First-principles data

compound, symmetry, case, method, remark, result
HfTiPt2Se8, "C2, #5", -, r2SCAN+D3(BJ), -, lattice parameter along the a axis 12.28 Å; lattice parameter b 7.085 Å; cell length c 6.348 Å
Heusler ScCu2Ga, "Fm-3m, #225", "Hf at the Sc position, 1 in 8", r2SCAN+D3(BJ), -, electronic density of states near the Fermi level (within about 0.4 eV) 0.287 states/eV per atom
Au2Ag3, "Immm, #71", -, EAM (force field), -, bulk modulus B 126 GPa
NaLiTe(010) surface, "Pnma, #62", 11.4 Å film, PBEsol, -, VBM depth below vacuum 4.7 eV
In5Te2Se2S, "R3m, #160", "Cl at the S position, 1 in 4", LDA, doubtful: it includes the strain energy of another functional's geometry, substitution energy E_sub -0.3 eV
Ti3FeAl3Si2, "P31m, #157", "As at the Si position, 1 in 6", HSE12s, -, electronic density of states near the Fermi level (within about 0.4 eV) 0.451 states/eV per atom
Zr2CoGa, "P21/m, #11", -, PBEsol, -, lattice parameter along the a axis 5.469 Å; lattice parameter b 3.742 Å; cell length c 7.299 Å
Cd3Hg4ZnTe8, "Pm, #6", -, HSE06, -, calculated width of the largest electronic gap close to EF 0.595 eV; calculated HOMO-LUMO gap 0.595 eV